Computed values

At the G0W0 from r²SCAN (with r²SCAN's spin-orbit coupling added) level, KCaBi (P4/nmm, #129) shows a calculated least direct gap by G0W0 with spin-orbit coupling of 1.52 eV and a calculated excess of the least direct gap over the band gap by G0W0 with spin-orbit coupling of 0.00 eV.

At the G0W0 from r²SCAN (with r²SCAN's spin-orbit coupling added) level, Zn2GeSiAs4 (I-4, #82) shows a calculated least direct gap by G0W0 with spin-orbit coupling of 1.49 eV and a calculated excess of the least direct gap over the band gap by G0W0 with spin-orbit coupling of 0.07 eV.